Simulation summary

Calculations on the (001) face of orthorhombic La₂Mg₄IrPd (space group Amm2, no. 38) (half a plane of La termination above 2 Mg and Ir) with r2SCAN meta-GGA yield an electron work function of 3.0 eV.
Calculations on the (001) surface of NiSi3P4 (space group I-42m) (ending in 2 P over 2 Si) with r2SCAN meta-GGA yield an electron work function of 5.2 eV.